Calculations on polar orthorhombic (Pca21) Hf0.5Zr0.5O2 with Al on 6.25% of the cation sites and compensating vacancies on 1.56% of the O sites ((001) film at -3% biaxial strain, one quasi-random Hf15Zr15Al2O63 cell, uniform polarization reversal with oxygen crossing the cation planes, through Pbcm) with r²SCAN (remark: the same calculation in r2SCAN+rVV10 missed its lab check; real films switch at far lower fields) yield a forward intrinsic coercive field (maximum-slope estimate from the switching path) of 16.3 MV/cm and a backward intrinsic coercive field (maximum-slope estimate from the switching path) of 12.0 MV/cm. With transition-state theory on r2SCAN+rVV10, we obtain for the reaction Hf(NEtMe)4 → Hf(NEtMe)3* + NEtMe* (Hf(NEtMe)4 = tetrakis(ethylmethylamido)hafnium) at a full inhibitor layer of butylphosphonic acid (bound by BuPO3H2 → PC4H10O3* + ½ H2; 5.4 per nm²) on bare Cu(111) (1.48 nm² cell, gas at 10 Pa) (remark: not checked against measurements; a surface atom is drawn up, over an unknown barrier; from a constrained structure, not a true saddle; its electronic state is in doubt; the final products' energy is unknown; with estimated vibrations) a log10 of the net turnover frequency in s⁻¹ at 150 °C, neglecting competing reactions of -46.8, a log10 of the net turnover frequency in s⁻¹ at 250 °C, neglecting competing reactions of -39.0 and a log10 of the net turnover frequency in s⁻¹ at 350 °C, neglecting competing reactions of -33.6. Calculations on an O atom (bonded to 2 In and 2 Zn at 1.93 to 2.33 Å) in amorphous In-Ga-Zn oxide (In:Ga:Zn = 2:1:1) (defect-free, quenched sample 1) with LAK on r2SCAN geometries (remark: such values missed their lab check; a learned potential made the glass; the sign means little, as η is near 1) yield a ¹⁷O QCC (C_Q) of 1.93 MHz. Calculations on water attack on cluster-modeled SiCN (Si(NH2)3-NHCH3) with Si-N bond rupture in aqueous solution (model with 3 extra explicit waters, reacting associatively in pure water) with PBE0-D3(BJ)/SMD//B3LYP-D4 (remark: this method missed its lab check) yield a complexation free energy at 25 °C (reactant complex minus separated reactants) of -0.2 kJ mol⁻¹, a G(TS1) − G(separated reactants) for Si–O formation at 25 °C of 60.5 kJ mol⁻¹, a relative Gibbs energy of the intermediate adduct (25 °C, separated reactants taken as zero) of -15.2 kJ mol⁻¹, a free energy of the second transition state (Si–N bond breaking) relative to the isolated reactants at 25 °C of -8.3 kJ mol⁻¹ and a Gibbs free energy of the product complex relative to the separated reactants at 25 °C of -62.2 kJ mol⁻¹. Calculations on the reaction Cu(NMe2)* → Cu vacancy + Cu(NMe2)(g) at a top Cu atom (originally bonded to 3 I) on CuI surface with (110) orientation (1.52 nm² slab cell) with rev-vdW-DF2//r2SCAN+rVV10 (remark: not checked against measurements; includes a rearrangement of the surface; the vacancy's form may be peculiar to r2SCAN+rVV10) yield a ΔE_des of the etch product of 3.53 eV. Calculations on Si (Fd-3m) doped with 1.85 at.% substitutional N (9.2×10²⁰ cm⁻³) (periodically repeated neutral impurity with 3m point symmetry, at the pure host's r2SCAN lattice constants, SOC not included) with r²SCAN (remark: not checked against measurements; another form is close in energy, and other methods may prefer it) yield a calculated change in the gap between the host-like VBM and CBM on doping of 0.042 eV. With r2SCAN+rVV10, we obtain for tBuOH adsorbed on bare Ru(0001) (coverage 0.99 per nm², intact) a shortest bond from adsorbate O to surface Ru of 2.24 Å, a largest change in C–O bond distance upon adsorption of 0.035 Å and a largest change in C-C bond length on adsorption of -0.012 Å. Calculations on the reaction O-H* + MoO2Cl2 → O-MoO2Cl* + HCl at a full inhibitor layer of pivalic acid (bound by tBuCOOH + OH* → C5H9O2* + H2O; 3.6 per nm²), less one molecule per cell, on amorphous Al2O3 surface bearing 7.2 OH groups per nm² (in-plane cell area 1.11 nm²) with ωB97M-V//r2SCAN+rVV10 (remark: not checked against measurements; from a constrained structure, not a true saddle; one patch of a glass that a learned potential made; the slab has a lower form; the true top may be higher) yield an apparent barrier (transition state vs. separated reactants) of 0.04 eV and an activation energy Ea referenced to the adsorbed state of 1.11 eV. Calculations on a pair made of a Zr-for-Hf substitution and an interstitial H atom in monoclinic HfO2 in P2_1/c (q = +1) with r²SCAN yield a net Bader charge of one oxygen atom located 1.2 Å from the centre of the defect of -1.34 e, a net Bader charge of one oxygen atom located 1.8 Å from the centre of the defect of -1.36 e, an average Bader charge of 2 O atoms 2.1 Å from the defect center of -1.33 e, a net Bader charge of one oxygen atom located 2.6 Å from the centre of the defect of -1.31 e, a net Bader charge of one hafnium atom located 2.7 Å from the centre of the defect of 2.64 e and a net Bader charge of one oxygen atom located 2.7 Å from the centre of the defect of -1.30 e. Calculations on GaN (wurtzite), Hf content 18.8% of cation sites, compensating cation vacancies 6.25% of cation sites (stress-free, Ga36Hf9N48 SQS supercell, one configuration, monodomain) with r2SCAN+rVV10 (remark: not checked against measurements) yield a C11 of 283 GPa, a C12 of 128 GPa, a C13 of 108 GPa, a C33 of 219 GPa and a C44 of 75 GPa. Calculations on gas-phase ZnF2 fragmenting into ZnF and atomic fluorine with B2GP-PLYP-D3(BJ)//ωB97X-D3(BJ) (remark: not checked against measurements) yield a bond dissociation energy D_0 of 5.08 eV. With PBEsol, we obtain for S substituting for Al at the coincidence interface of Al-terminated θ-CuAl2(001) with Ti(0001) (one solute atom per 1.08 nm², matched at 3:15 surface cells, rotated by 15°, Ti strained by 0.1% and -3.6%) (remark: not checked against measurements; an idealized interface, with no sites tried inside the Ti; the partner has distorted; a lower, rearranged form isn't counted; the interface was relaxed in a higher electronic state; the solute relaxes over 1 Å off that site) a minimum segregation energy over all sites, relative to a substitutional site in bulk CuAl2 (negative if bound) of -1.92 eV. With rev-vdW-DF2, we obtain for the reaction AlF2* → AlF* + F* on Mo(321) a TS Al···F distance (bond cleavage) of 2.27 Å, an abs(ν_imag) at the TS, rigid slab of 101 1/cm, a net adsorbate charge at the transition state from Bader analysis of -0.29 e and a ZPE correction to Ea,fwd of -0.02 eV. Calculations on a Zn atom (bonded to 4 O at 1.91 to 2.09 Å) in InGaZnO4 (amorphous, low density, 4.75 g/cm³) (defect-free quenched configuration #1) with r2SCAN with semicore states (remark: such values missed their lab check; a learned potential made the glass) yield a C_Q(⁶⁷Zn) of -27.0 MHz. Calculations on lone cobalt atom on a free-standing one-layer 1T-TiS2 membrane with one missing S atom in the top face (landing site for approach from below) with r2SCAN+rVV10 (remark: this method missed its lab check) yield an out-of-plane position relative to the sheet centre plane of -1.58 Å. With r2SCAN+rVV10, we obtain for GaN(10-10) + 2.0 F/nm² (adsorbed on the bare surface) (0.99 nm² slab cell) (remark: from a provisional projection) an ICOHP_avg,before of retained Ga–N back bonds for surface Ga that ends up bonded to 1 added F of -6.69 eV and a final-state average ICOHP of the unbroken back bonds to N of surface Ga atoms having 1 added F neighbours of -5.60 eV. Calculations on the gas-phase ion-pair formation e⁻ + V(NEtMe)2 → V(NEtMe)⁻ + NEtMe⁺ (rearranged) + e⁻ with ωB97M-V//ωB97X-D3(BJ) (remark: not checked against measurements) yield a thermodynamic threshold energy at 0 K of 7.82 eV. With HSE06 ΔSCF on r2SCAN+rVV10 geometries, we obtain for a Hf atom (in C5H7HfO2; bonded to 2 O and 5 C, and to O of the surface) of the adsorbed product of the step O-Hf(C5H5)(NMe2)(OH)* + H2O → O-Hf(C5H5)(OH)2* + HNMe2 (earlier: HfCp(NMe2)3 binds at O-H and loses NMe2 as HNMe2, then H2O replaces the grafted group's NMe2 with OH, releasing HNMe2) on SiO2(101) (α-cristobalite, single SiOH: 4.9 nm⁻²) (surface concentration Γ = 0.61 nm⁻²) (remark: its lab check passed, but had no case like this; its calibration, in a metal, may not carry over; the product may have lower forms; less sure for a transition metal in a compound) a BE(Hf 4f7/2) relative to E_vac of the surface prior to adsorption (single-line experimental calibration) of 22.32 eV. With LDA, we obtain for ZnO (wurtzite), Ga content 4.17% of cation sites, compensating cation vacancies 2.08% of cation sites (stress-free, Zn45Ga2O48 SQS supercell, one configuration, monodomain) (remark: not checked against measurements) a C11 of 208 GPa, a C12 of 128 GPa, a C13 of 114 GPa, a C33 of 222 GPa and a C44 of 37 GPa. With PBEsol on HSE06 geometries, we obtain for a N-for-O substitution in zircon-type ZrSiO4 (charge 0, spin 1/2, about Cs symmetry, nucleus: O with 1 Si at 1.63 Å and 2 Zr at 2.13 to 2.27 Å, 3.07 Å from the atom with the most spin, mean of 2 alike) an isotropic ¹⁷O hyperfine constant A_iso of -1.15 MHz, an anisotropic part b of the ¹⁷O hyperfine interaction (A∥ = a_iso + 2b) of -1.97 MHz, an e²qQ/h for ¹⁷O of -2.39 MHz and a local spin population from Voronoi analysis of 0.012 electrons. Calculations on the elementary step AlH(CH3)2Cl(ads) + Cu(ads) → AlH(CH3)Cl(ads) + Cu(CH3)(ads) on θ-CuAl2(001) with Al termination with rev-vdW-DF2 (remark: this method puts whole depositions too far uphill; an adsorbate has partly split; the surface itself rearranges) yield an energy change of the surface reaction, each species adsorbed on its own of 0.02 eV. Calculations on the reaction Ta-N + HF → Ta-F + H-N of one molecule with one Ta-N bond in Ta3N5 in the amorphous state (prior to adsorption, one representative bond of length 1.91 Å between the Ta to be attacked (bound to 5 N) and the leaving N (bound to 3 Ta, at 118° and 127° to the bond)) with r2SCAN+rVV10 (remark: a learned potential made the glass) yield a Bader charge on the attacked Ta atom of 2.53 e and an atoms-in-molecules (AIM) net charge of the leaving nitrogen of -1.55 e. With B2GP-PLYP-D3(BJ)//ωB97X-D3(BJ), we obtain for the gas-phase dissociative ionization e⁻ + SnF4(SMe2) → SnF4 + Me2S⁺ + 2 e⁻ (remark: not checked against measurements) a thermodynamic threshold energy at 0 K of 9.55 eV. With r²SCAN, we obtain for Sb on Ga's site in beta-Ga2O3 in C2/m (octahedral Ga site, charge +2) a Sb self-force constant along the softest principal axis of 32.5 eV/Å², an intermediate principal value of the onsite force-constant tensor Φii of the antimony atom of 39.5 eV/Å² and a largest eigenvalue of the on-site force-constant matrix of Sb of 43.1 eV/Å².